{"compound": "Fe2Al3Ga", "space_group": "C2", "method": "r²SCAN", "remark": "doubtful", "CBM effective mass [m₀]": 3.17}
{"compound": "In2CuCoNi2", "space_group": "P3m1", "system": "(0001) plane strained biaxially by -3%", "method": "TM", "total magnetic moment per atom [μ_B/atom]": 0.19}
{"compound": "Cd4SnS3Se2", "space_group": "C2/m", "method": "PET-OMat-S (machine-learned potential)", "lowest optical-branch frequency at the BZ center (negative for an imaginary mode) [1/cm]": 11.70}
{"compound": "Au2CsP", "space_group": "I4_1/amd", "method": "rSCAN", "calculated smallest valence-to-conduction band gap at the same k-point [eV]": 1.653}